First-principles data

Q: What does r2SCAN meta-GGA give for trigonal Zn2Cu2Sr3As4 (P-3m1, no. 164) (biaxial ε∥ = +2.4%, (0001) plane)?
A: The volume is 23.2 A^3/atom.